LaAuOS in P21, N_O defect (site 2 of 2), substitution level 1/8 / r2SCAN (remark: doubtful: the cells may differ in a second way, such as a distortion that only some of them made, so their differences needn't come from the stated change) / computed largest spacing between adjacent energy levels near the Fermi level: 2.362 eV
Ca3BPO3 in P63/mmc / CAM-B3LYP / computed largest spacing between adjacent energy levels near the Fermi level: 5.998 eV / computed energy gap between occupied and unoccupied states: 5.998 eV
Ba3SiO5 in I4/mcm, Cs substituting for Ba (8-fold site), 1 in 12 / r2SCAN / computed largest spacing between adjacent energy levels near the Fermi level: 3.759 eV / computed energy gap between occupied and unoccupied states: 0.000 eV
Cs2ZrI3Cl3 in Fmm2, Te_Cl defect (site 2 of 2), x_Te = 16.7% / HSE06 / computed largest spacing between adjacent energy levels near the Fermi level: 1.219 eV / computed energy gap between occupied and unoccupied states: 1.219 eV / net magnetic moment of the simulation cell (spin only): 1 μB / maximum atom-resolved spin moment: 0.561 μB
OII-HfO2 / DD-PBE0 / computed largest spacing between adjacent energy levels near the Fermi level: 5.190 eV / computed energy gap between occupied and unoccupied states: 5.190 eV; vs measured: HfO2 (phase not stated): band gap 5.6 eV
In4GaAlN6 in R3 / r2SCAN+rVV10 / computed largest spacing between adjacent energy levels near the Fermi level: 0.756 eV / computed energy gap between occupied and unoccupied states: 0.756 eV
baddeleyite-type TaNO, Lu_Ta defect, x_Lu = 6.25% / RS-DDH / computed largest spacing between adjacent energy levels near the Fermi level: 1.868 eV / computed energy gap between occupied and unoccupied states: 0.477 eV / net magnetic moment of the simulation cell (spin only): 2 μB / maximum atom-resolved spin moment: 0.457 μB; vs measured: undoped TaNO (P21/c): band gap 2.5 eV (approximate value)
AlAs, Ir_Al defect, substitution level 1/27 / r2SCAN+D3(BJ)-ATM (remark: doubtful) / computed largest spacing between adjacent energy levels near the Fermi level: 0.549 eV; vs measured: undoped AlAs (zincblende, F-43m): band gap 2.15 eV (300 K, indirect)
NbVO5 in C2/m, Ti_Nb defect, substitution level 1/6 / DD-r2SCANH (remark: doubtful) / computed largest spacing between adjacent energy levels near the Fermi level: 3.290 eV
K3NaFe2O8 in P-3m1 / HSE06 / computed largest spacing between adjacent energy levels near the Fermi level: 3.165 eV / computed energy gap between occupied and unoccupied states: 3.165 eV / maximum atom-resolved spin moment: 1.484 μB
KGaSe2 in C2/c / PBEsol / computed largest spacing between adjacent energy levels near the Fermi level: 2.353 eV / computed energy gap between occupied and unoccupied states: 2.353 eV
CdIn2O4 in I41/amd, Pt_In defect, substitution level 1/8 / HSE06 / computed largest spacing between adjacent energy levels near the Fermi level: 1.843 eV / computed energy gap between occupied and unoccupied states: 0.000 eV